DFT results

With HSE06 hybrid DFT, we obtain for Pt substituting for In in glassy InO (atomic ratio In:O = 40:60) (remark: this method failed its lab check; a learned potential made the glass; only 2 of 6 sites gave a value) a standard deviation over sites of the transition level above valence band (-1/-2) of 0.27 eV, a standard deviation over sites of the transition level above valence band (-2/-3) of 0.22 eV and a standard deviation over sites of the transition level above valence band (-1/-3) of 0.25 eV.